{"compound": "Ta-doped Rh Σ5 (210)[001] symmetric tilt grain boundary (fcc)", "system": "areal solute density 1/0.81 nm⁻²", "method": "RPBE", "remark": "the same calculation in r2SCAN missed its lab check", "impurity segregation energy from substitutional solution in bulk rhodium, energetically most favourable site (negative if bound) [eV]": -0.09}